the reactant complex of the gas-phase reaction Ru(tmm)(CO)2 + SiH(OSiH3)3 → RuH(Si(OSiH3)3)(tmm)(CO)2, singlet; second reactant: a molecular model of a hydride; surface modeled: silica; tmm: trimethylenemethane
functional: ωB97X-D3(BJ)
C-Si Mayer bond order (extra bond between the reactants): 0.13
total Hirshfeld charge of the reactant 1 fragment: 0.16 e